| formula | space group | theory | computed smallest direct gap [eV] |
|---|---|---|---|
| SnSi4O9 | C2 | GGA-PBEsol | 3.438 |